Au2Ba4Cu (C2/m); PET-OMat-S (machine-learned potential) (remark: doubtful: the cell and its end members may not have kept one structure); enthalpy of mixing ΔH_mix from the C2/m end members Ba4Au3 and Ba4Cu3: 5.589 meV atom⁻¹